Calculated properties

crystal & space group & system & functional & remark & work function Φ [eV] \\
\hline
(1 0 1)-oriented TaRh surface & #123 & 9.1 Å film & r²SCAN & doubtful: the cells may differ in a second way, such as a distortion that only some of them made, so their differences needn't come from the stated change & 4.67 \\